Computed values

Within LAK on r2SCAN geometries, an O atom (bonded to 1 In, 1 Ga and 2 Zn; 3.34 Å from the defect) at an O vacancy holding two H (charge 0; as two H on metals; the missing O was bonded to 1 In and 3 Zn; nearest metals Zn at 1.9 Å, Zn at 2.1 Å, Zn at 2.3 Å, In at 2.6 Å and Zn at 3.1 Å) in amorphous phase of In-Ga-Zn-O with 1:1:4 cation stoichiometry (remark: such values missed their lab check; a learned potential made the glass) is found to have a nuclear quadrupole coupling constant C_Q of ¹⁷O of -1.91 MHz.

An O atom (bonded to 3 In and 1 Ga at 1.93 to 2.20 Å) in amorphous phase of In-Ga-Zn-O with 4:1:1 cation stoichiometry (no defects, quench #3) was studied in r2SCAN (remark: such values missed their lab check; a learned potential made the glass), where its nuclear quadrupole coupling constant C_Q of ¹⁷O equals 3.11 MHz and its asymmetry parameter η of the electric field gradient tensor equals 0.69.

An O atom (bonded to 2 In and 1 Ga; 3.19 Å from the defect) at interstitial H (charge -1; as H on metal; nearest metals Ga at 1.7 Å, In at 2.0 Å, Ga at 3.3 Å, In at 3.3 Å and In at 3.4 Å) in indium gallium oxide (amorphous, 1 In per 1 Ga) was studied in r2SCAN (remark: such values missed their lab check; a learned potential made the glass; usually not the lowest form at this charge), where its nuclear quadrupole coupling constant C_Q of ¹⁷O equals 4.46 MHz and its asymmetry parameter η of the electric field gradient tensor equals 0.73.

An O atom (bonded to 1 In and 2 Ga at 1.87 to 2.24 Å) in indium gallium oxide (amorphous, 2 In per 1 Ga) (no defects, quench #1) was studied in r2SCAN (remark: such values missed their lab check; a learned potential made the glass), where its nuclear quadrupole coupling constant C_Q of ¹⁷O equals 2.57 MHz and its asymmetry parameter η of the electric field gradient tensor equals 0.60.

Within HSE06 on r2SCAN geometries, an O atom (bonded to 1 Ga and 3 Zn; 3.39 Å from the defect) at an O vacancy (charge +2; the missing O was bonded to 4 Zn; nearest metals Zn at 1.9 Å, Zn at 2.4 Å, Zn at 2.7 Å, Zn at 2.8 Å and Ga at 3.1 Å) in gallium zinc oxide (amorphous, 1 Ga per 5 Zn) (remark: such values missed their lab check; a learned potential made the glass; includes a lasting rearrangement of the glass) is found to have a nuclear quadrupole coupling constant C_Q of ¹⁷O of 2.32 MHz.

Within HSE06 on r2SCAN geometries, an O atom (bonded to 2 In and 2 Zn at 2.04 to 2.15 Å) in amorphous phase of In-Ga-Zn-O with 2:1:3 cation stoichiometry (no defects, quench #2) (remark: such values missed their lab check; a learned potential made the glass) is found to have a nuclear quadrupole coupling constant C_Q of ¹⁷O of -3.06 MHz.

An O atom (bonded to 2 In and 1 Ga; 3.23 Å from the defect) at an O vacancy holding two H (charge 0; as two H on metals; the missing O was bonded to 4 In; nearest metals In at 2.1 Å, In at 2.2 Å, In at 2.6 Å, In at 2.6 Å and In at 3.3 Å) in amorphous phase of In-Ga-Zn-O with 4:2:3 cation stoichiometry was studied in r2SCAN (remark: such values missed their lab check; a learned potential made the glass), where its nuclear quadrupole coupling constant C_Q of ¹⁷O equals 5.35 MHz and its asymmetry parameter η of the electric field gradient tensor equals 0.55.

An O atom (bonded to 1 In, 1 Ga and 1 Zn at 1.82 to 2.12 Å) in amorphous-phase InGaZnO$_4$ (no defects, quench #8) was studied in r2SCAN with semicore states (remark: such values missed their lab check; a learned potential made the glass), where its nuclear quadrupole coupling constant C_Q of ¹⁷O equals 4.52 MHz.

Within HSE06 on r2SCAN geometries, an O atom (neighbours Ga at 1.82 Å (which has 4 O), Ga at 1.89 Å (4 O), Zn at 2.01 Å (5 O); 3.13 Å from the defect) at an O vacancy holding one H (charge +1; as H on metal; the missing O was bonded to 3 Ga; nearest metals Ga at 1.8 Å, Ga at 2.3 Å, Ga at 2.8 Å, Ga at 3.0 Å and Ga at 3.1 Å) in amorphous In-Ga-Zn oxide (In:Ga:Zn = 1:4:1) (remark: such values missed their lab check; a learned potential made the glass; the sign means little, as η is near 1) is found to have a nuclear quadrupole coupling constant C_Q of ¹⁷O of -5.05 MHz and an asymmetry parameter η of the electric field gradient tensor of 0.94.

An O atom (bonded to 3 Ga; 2.42 Å from the defect) at an O vacancy (charge 0; the missing O was bonded to 3 Ga; nearest metals Ga at 1.4 Å, Ga at 1.6 Å, Ga at 2.1 Å, Ga at 3.0 Å and Ga at 3.4 Å) in amorphous Ga2O3 was studied in HSE06 on r2SCAN geometries (remark: such values missed their lab check; a learned potential made the glass), where its nuclear quadrupole coupling constant C_Q of ¹⁷O equals 5.68 MHz.

An O atom (neighbours Zn at 1.96 Å (which has 4 O), In at 2.08 Å (6 O), In at 2.17 Å (5 O), Zn at 2.31 Å (5 O); 2.68 Å from the defect) at an O vacancy (charge 0; the missing O was bonded to 2 In and 1 Zn; nearest metals In at 1.7 Å, Zn at 1.7 Å, In at 1.8 Å, Zn at 3.4 Å and Zn at 3.5 Å) in amorphous In-Zn oxide (In:Zn = 1:1) was studied in HSE06 on r2SCAN geometries (remark: such values missed their lab check; a learned potential made the glass; the sign means little, as η is near 1), where its nuclear quadrupole coupling constant C_Q of ¹⁷O equals -3.19 MHz and its asymmetry parameter η of the electric field gradient tensor equals 0.88.

An O atom (bonded to 2 In and 2 Zn at 1.98 to 2.25 Å) in indium zinc oxide (amorphous, 1 In per 3 Zn) (no defects, quench #1) was studied in r2SCAN (remark: such values missed their lab check; a learned potential made the glass), where its nuclear quadrupole coupling constant C_Q of ¹⁷O equals 1.79 MHz and its asymmetry parameter η of the electric field gradient tensor equals 0.57.

Within LAK on r2SCAN geometries, an O atom (bonded to 1 In, 1 Ga and 1 Zn at 1.83 to 2.13 Å) in amorphous phase of In-Ga-Zn-O with 3:1:2 cation stoichiometry (no defects, quench #3) (remark: such values missed their lab check; a learned potential made the glass) is found to have a nuclear quadrupole coupling constant C_Q of ¹⁷O of -4.83 MHz.

An O atom (bonded to 1 In and 2 Ga; 3.14 Å from the defect) at interstitial H (charge -1; as H on metal; nearest metals In at 1.7 Å, In at 3.1 Å, In at 3.2 Å, Ga at 3.4 Å and Ga at 3.5 Å) in amorphous phase of In-Ga-Zn-O with 2:2:1 cation stoichiometry was studied in LAK on r2SCAN geometries (remark: such values missed their lab check; a learned potential made the glass; usually not the lowest form at this charge; includes a lasting rearrangement of the glass), where its nuclear quadrupole coupling constant C_Q of ¹⁷O equals 5.29 MHz.

An O atom (bonded to 2 In and 2 Zn; 2.90 Å from the defect) at an O vacancy holding one H (charge -1; as H on metal; the missing O was bonded to 4 Zn; nearest metals Zn at 1.8 Å, Zn at 1.9 Å, Zn at 2.4 Å, Zn at 2.6 Å and Zn at 3.2 Å) in indium zinc oxide (amorphous, 1 In per 5 Zn) was studied in HSE06 on r2SCAN geometries (remark: such values missed their lab check; a learned potential made the glass; it may ionize in a larger cell; metals trap two of the electrons, and in HSE06 such forms are almost never as stable as charge +1; the sign means little, as η is near 1), where its nuclear quadrupole coupling constant C_Q of ¹⁷O equals 2.52 MHz.

An O atom (bonded to 2 In and 1 Ga at 1.89 to 2.11 Å) in indium gallium oxide (amorphous, 3 In per 1 Ga) (no defects, quench #4) was studied in LAK on r2SCAN geometries (remark: such values missed their lab check; a learned potential made the glass), where its nuclear quadrupole coupling constant C_Q of ¹⁷O equals 4.47 MHz.

An O atom (bonded to 1 In and 2 Ga at 1.86 to 2.18 Å) in amorphous phase of In-Ga-Zn-O with 1:3:2 cation stoichiometry (no defects, quench #3) was studied in LAK on r2SCAN geometries (remark: such values missed their lab check; a learned potential made the glass), where its nuclear quadrupole coupling constant C_Q of ¹⁷O equals 4.23 MHz.

An O atom (bonded to 3 In; 3.19 Å from the defect) at an O vacancy (charge 0; the missing O was bonded to 4 In; nearest metals In at 1.8 Å, In at 2.0 Å, In at 2.6 Å, In at 3.0 Å and In at 3.7 Å) in amorphous-phase In$_2$O$_3$ was studied in LAK on r2SCAN geometries (remark: such values missed their lab check; a learned potential made the glass; it may ionize in a larger cell), where its nuclear quadrupole coupling constant C_Q of ¹⁷O equals 4.09 MHz.

An O atom (bonded to 2 In, 1 Ga and 1 Zn; 2.87 Å from the defect) at interstitial H (charge +1; as a hydroxyl; nearest metals Ga at 2.3 Å, Zn at 2.5 Å, In at 2.5 Å, Ga at 2.6 Å and Zn at 2.9 Å) in amorphous phase of In-Ga-Zn-O with 2:1:2 cation stoichiometry was studied in HSE06 on r2SCAN geometries (remark: such values missed their lab check; a learned potential made the glass), where its nuclear quadrupole coupling constant C_Q of ¹⁷O equals 2.82 MHz.

An O atom (bonded to 3 In; 3.08 Å from the defect) at an O vacancy holding two H (charge +2; as one H on metal and a hydroxyl; the missing O was bonded to 3 In and 1 Zn; nearest metals In at 1.9 Å, In at 2.3 Å, Zn at 2.6 Å, In at 2.8 Å and In at 3.4 Å) in amorphous phase of In-Ga-Zn-O with 10:1:1 cation stoichiometry was studied in HSE06 on r2SCAN geometries (remark: such values missed their lab check; a learned potential made the glass), where its nuclear quadrupole coupling constant C_Q of ¹⁷O equals 5.03 MHz.

An O atom (bonded to 3 Ga; 2.93 Å from the defect) at interstitial H (charge +1; as a hydroxyl; nearest metals Ga at 2.4 Å, In at 2.6 Å, In at 2.7 Å, In at 2.9 Å and In at 3.0 Å) in amorphous phase of In-Ga-Zn-O with 1:2:1 cation stoichiometry was studied in LAK on r2SCAN geometries (remark: such values missed their lab check; a learned potential made the glass), where its nuclear quadrupole coupling constant C_Q of ¹⁷O equals 5.13 MHz.

Within HSE06 on r2SCAN geometries, an O atom (bonded to 3 In and 1 Zn; 3.74 Å from the defect) at interstitial H (charge -1; as a hydroxyl; nearest metals Ga at 2.3 Å, Ga at 2.4 Å, Zn at 2.6 Å, Zn at 2.6 Å and Zn at 2.6 Å) in amorphous phase of In-Ga-Zn-O with 2:1:1 cation stoichiometry (remark: such values missed their lab check; a learned potential made the glass; it may ionize in a larger cell; metals trap two of the electrons, and in HSE06 such forms are almost never as stable as charge +1) is found to have a nuclear quadrupole coupling constant C_Q of ¹⁷O of 2.95 MHz.

An O atom (bonded to 3 Ga; 2.55 Å from the defect) at an O vacancy (charge +2; the missing O was bonded to 2 In and 2 Ga; nearest metals In at 2.1 Å, Ga at 2.4 Å, Ga at 2.5 Å, In at 2.5 Å and Ga at 3.6 Å) in indium gallium oxide (amorphous, 1 In per 2 Ga) was studied in r2SCAN (remark: such values missed their lab check; a learned potential made the glass), where its nuclear quadrupole coupling constant C_Q of ¹⁷O equals 4.16 MHz and its asymmetry parameter η of the electric field gradient tensor equals 0.46.

Within LAK on r2SCAN geometries, an O atom (bonded to 3 In and 1 Ga; 3.17 Å from the defect) at interstitial H (charge +1; as a hydroxyl; nearest metals Ga at 2.4 Å, Ga at 2.7 Å, In at 2.8 Å, Ga at 3.1 Å and Ga at 3.4 Å) in amorphous phase of In-Ga-Zn-O with 3:2:1 cation stoichiometry (remark: such values missed their lab check; a learned potential made the glass) is found to have a nuclear quadrupole coupling constant C_Q of ¹⁷O of 2.35 MHz.